Calculated properties

| compound | symmetry | case | functional | result |
|---|---|---|---|---|
| Mg3Y4Co2 | P2/m | +1.5% uniaxial strain along [100], other dimensions held | HSE06 hybrid DFT | calculated band gap 0.0 eV |
| LaYRh2In4 | C2/m, #12 | at a pressure of 1.5 GPa | PET-OMat-S (machine-learned potential) | volume 22 Å³/atom |